{"formula": "MIM capacitor stack with an amorphous HfO2 dielectric and TiN(001) electrodes", "case": "heterointerface 2", "xc": "HSE06 hybrid DFT", "remark": "one small model of the interface; this method failed its lab check on electron barriers", "p-type Schottky barrier height (Fermi level to oxide VBM) [eV]": 4.55}